First-principles data

CaGa5Pt (space group P4/mmm) by HSE → average DOS within approximately ±0.4 eV of the Fermi level 0.252 states/eV per atom
Ni12Ti (space group I4/mmm), neutral Ni-site vacancy (VNi) (12-fold site), 26-atom simulation cell by N12 → average DOS within approximately ±0.4 eV of the Fermi level 1.670 states/eV per atom, electron spin polarization in an energy window around EF -32.79 %, net magnetic moment of the simulation cell (spin only) 7.253 μB, largest on-site spin moment 0.451 μB
Ta3Sn (space group Pm-3n), Cr substituting for Sn, 1 in 8 by r²SCAN → average DOS within approximately ±0.4 eV of the Fermi level 0.891 states/eV per atom
In2Pd3S2 (space group R-3m) by LDA → average DOS within approximately ±0.4 eV of the Fermi level 0.446 states/eV per atom
Al7CuNiPt3 (space group Amm2), neutral Al-site vacancy (VAl) (site 4 of 5), 24-atom simulation cell by optB88-vdW → average DOS within approximately ±0.4 eV of the Fermi level 0.427 states/eV per atom
BaLaTe2 (space group R-3m), P substituting for Te, 1 in 14 by r²SCAN → average DOS within approximately ±0.4 eV of the Fermi level 0.463 states/eV per atom
Pt14BiSi20 (space group Pm), middle pair by HSE → average DOS within approximately ±0.4 eV of the Fermi level 0.240 states/eV per atom
CoHf3 (space group Cmcm) by r2SCAN+rVV10 → average DOS within approximately ±0.4 eV of the Fermi level 1.104 states/eV per atom
Ag4LaZn8 (space group C2/m) by HSE → average DOS within approximately ±0.4 eV of the Fermi level 0.399 states/eV per atom
Ca2PdSi3Zn4 (space group P-4m2) by WC → average DOS within approximately ±0.4 eV of the Fermi level 0.322 states/eV per atom
β′-Mg9Si5, Co at the Mg position (CoMg) (4-fold site), sublattice concentration 1/18 by r²SCAN → average DOS within approximately ±0.4 eV of the Fermi level 0.272 states/eV per atom
AuCu3 (space group P63/mmc), neutral Cu antisite on the Au site (CuAu), 24-atom simulation cell by r2SCAN-L (remark: doubtful) → average DOS within approximately ±0.4 eV of the Fermi level 0.327 states/eV per atom